monoclinic HfO₂ in P2₁/c, No. 14, Ba_Hf-Ta_Hf associate, charge -2, spin 1/2, about C1 symmetry, nucleus: Ba with 7 O at 2.36 to 2.59 Å, part of the defect, 3.35 Å from the atom with the most spin; r²SCAN on HSE06 geometries (remark: the sign means little, as η is near 1); quadrupole coupling constant eQV_zz/h of ¹³⁷Ba: -88.5 MHz